With r2SCAN shifted to the HSE06 gap + spin-orbit coupling, we obtain for Cs2K2HgBi2 [R-3m] a zero-frequency electronic refractive index of 2.62, a high-frequency dielectric constant of 6.87, a n(589 nm) of 3.53, a long-wavelength refractive-index anisotropy of 0.756, a 589 nm birefringence of 1.969 and an E_onset (direct absorption, α = 1/μm) of 1.22 eV.